Computed values

formula	symmetry	system	method	remark	substitution energy [eV]
Sr-Au-Al compound Sr3Au2Al7	C2/m	Hg-for-Al substitution (7-fold site), sublattice concentration 1/21	HSE06 hybrid DFT	doubtful: it includes the strain energy of another functional's geometry	0.11
iron telluride Fe3Te8	R-3	Cr-for-Fe substitution, sublattice concentration 1/9	r2SCAN meta-GGA	-	-1.01
La-Y-Ag-Cu compound LaYAgCu	P4mm	Fe-for-Cu substitution, sublattice concentration 1/8	vdW-DF2	doubtful: it includes the strain energy of another functional's geometry	0.74
Zr-In-Al compound Zr2InAl	P4/mmm	Cd-for-Al substitution, sublattice concentration 1/8	HSE06 hybrid DFT	doubtful: it includes the strain energy of another functional's geometry	0.97
lithium niobate-type magnesium titanate	-	Br-for-O substitution, sublattice concentration 1/24	TPSS	doubtful: it includes the strain energy of another functional's geometry	6.02
W2B	I4/mcm	Ga substituting for W, 1 in 16	r2SCAN meta-GGA	-	1.39
A15 Mo3Al	Pm-3n	Li-for-Mo substitution, sublattice concentration 1/24	HSE06 hybrid DFT	-	2.27
2H-niobium disulfide	-	I-for-S substitution, sublattice concentration 1/16	rVV10	-	0.08